DFT results

[RPBE on r2SCAN geometries] Re at an Hf site in a-Hf41Si11N48, averaged over sites (remark: not checked against measurements; a learned potential made the glass; the electronic state varies in some hops; some hops don't start from their lowest state; some hops end in hardly any well; sites were chosen for an easy hop of the host's atom): barrier to jump into a neighbouring Hf vacancy = 1.49 eV, vacancy-mechanism activation energy referenced to Hf self-diffusion, ΔEm − Eb with Eb positive for attraction = 0.26 eV